DFT results

Crystal, Symmetry, Case, Method, Remark, Result, measured
PbTe, P63/mmc, "(11-20) face, 9.0 Å film", LDA, -, electron affinity (EA) 3.93 eV, PbTe (Fm-3m): electron affinity 4.6 eV
MnFe3Co, Cm, -, HSE06, -, net spin moment 2.74 Bohr magnetons per atom, -
thortveitite-type Y2Si2O7, -, "substitutional Ge impurity at the O site (site 3 of 3), 7.14% Ge", HSE06, -, a 6.904 angstrom; unit-cell parameter b 9.162 angstrom; lattice parameter c 4.860 angstrom; average nearest-neighbor distance at the doped site 2.101 angstrom; volume change per atom 4.277 %, -
ZrSc3Co8Al4, Pm-3m, -, r²SCAN, doubtful, net spin moment 0.23 Bohr magnetons per atom, -
Cs2IrFCl5, I4mm, "(100) face, 7.1 Å film", HSE03, -, net spin moment 0.11 Bohr magnetons per atom, -
CoNi, C2/m, "(001) surface, 11.3 Å film", r²SCAN, -, density of electronic states g(E) within roughly 0.2 eV on either side of the Fermi level 0.949 states/eV per atom; spin polarisation near the Fermi level -71.14 %; maximum atom-resolved spin moment 1.938 μ_B, -
Cd5S4Se, R-3m, "(11-20) face, 5.8 Å film", PBEsol, -, surface energy σ 0.80 J/m2, -
Au3Ag3In2, P3m1, -, optB88-vdW, -, density of electronic states g(E) within roughly 0.4 eV on either side of the Fermi level 0.329 states/eV per atom, -
Y2NiAl4Si2, I4/mmm, "(101) face, 8.0 Å film", HSE06, doubtful: it includes the strain energy of another functional's geometry, surface energy σ 1.44 J/m2, -
Y6BS5, C2/m, -, PBEsol, -, calculated Eg 0.00 eV, -
Ni3GeSe4, I-42m, "(100) face, 5.4 Å film", r²SCAN, -, density of electronic states g(E) within roughly 0.2 eV on either side of the Fermi level 0.624 states/eV per atom, -
Cs2BaSn2S4, C2/m, "(010) surface, 8.3 Å film", HISS, -, calculated Eg 2.28 eV, -
GeTe2, C2/c, -, HSE12s, -, calculated minimum direct energy gap 0.775 eV, -
Ti10CuSb5, C2, "neutral H in an interstitial position, 32-atom cell", vdW-DF-cx, -, density of electronic states g(E) within roughly 0.4 eV on either side of the Fermi level 0.923 states/eV per atom, -
WTi3Mo2C6, C2/m, "(100) face, 4.6 Å film", r²SCAN, -, density of electronic states g(E) within roughly 0.2 eV on either side of the Fermi level 0.513 states/eV per atom, -
IrCo5, P-62m, "(10-10) face, 11.3 Å film", r²SCAN, -, surface energy σ 2.30 J/m2, -
HfZr2MoC4, P-1, -, TM, -, density of electronic states g(E) within roughly 0.4 eV on either side of the Fermi level 0.332 states/eV per atom, -
InAl3P2Sb2, R3m, "(11-20) face, 10.5 Å film", HSE06, -, surface energy σ 0.59 J/m2, -
A15 V3Pd, Pm-3n, "substitutional Ca impurity at the vanadium site, 8.33% Ca", PBEsol, -, density of electronic states g(E) within roughly 0.4 eV on either side of the Fermi level 1.187 states/eV per atom, -
Zr2CrZn, P4/mmm, "substitutional Ni impurity at the Cr site, 1 in 8", r²SCAN, -, substitution energy E_sub -3.22 eV, -
HfTi5Ga6, Immm, -, PBEsol, -, atomic volume 15.6 Å³/atom, -
BaIn2Sb, P4mm, "Sn substituting for In, 1 in 16", PBEsol, -, density of electronic states g(E) within roughly 0.4 eV on either side of the Fermi level 0.333 states/eV per atom, -
MgRh3B, C2, -, HSEsol, -, density of electronic states g(E) within roughly 0.4 eV on either side of the Fermi level 0.490 states/eV per atom, -
Au2Ag2Sn, C2/c, -, PBEsol, -, ΔEf -0.09 eV atom⁻¹, -
CaY2AlO, P4/mmm, "neutral Y-on-Al antisite, 30-atom cell", HISS, -, density of electronic states g(E) within roughly 0.4 eV on either side of the Fermi level 0.473 states/eV per atom, -
NaAlSi, P4/nmm, "neutral Al-on-Si antisite, 24-atom cell", r²SCAN, doubtful, density of electronic states g(E) within roughly 0.4 eV on either side of the Fermi level 0.143 states/eV per atom, -
Co4Si5, P21/m, "Mn substituting for Co (site 2 of 4), 1 in 16", r²SCAN, -, density of electronic states g(E) within roughly 0.4 eV on either side of the Fermi level 0.357 states/eV per atom; spin polarisation near the Fermi level -8.95 %; M_tot per cell 1.26 μ_B; maximum atom-resolved spin moment 1.565 μ_B, -
Ta2NbWS8, P3m1, "neutral vacant S site (site 8 of 8), 48-atom cell, from the pure elements", LDA, doubtful: it includes the strain energy of another functional's geometry, E_form 4.10 eV, -
Fe3Co2, I4/mmm, -, PBEsol, -, density of electronic states g(E) within roughly 0.4 eV on either side of the Fermi level 0.782 states/eV per atom; spin polarisation near the Fermi level -50.46 %; maximum atom-resolved spin moment 2.719 μ_B, -
RbCaH6N3, C2/c, "neutral vacant N site (4-fold site), 44-atom cell", PBEsol, -, mean radial displacement of the defect's first coordination shell (positive outward) -0.522 angstrom; maximum host-atom displacement 0.586 angstrom, -
BaScAs, P4/nmm, "substitutional Pb impurity at the As site, 1 in 8", r²SCAN, -, substitution energy E_sub 1.97 eV, -
Cd5ZnS5Te, P3m1, "neutral Zn interstitial, 36-atom cell, from the pure elements", r²SCAN, -, E_form 1.70 eV, -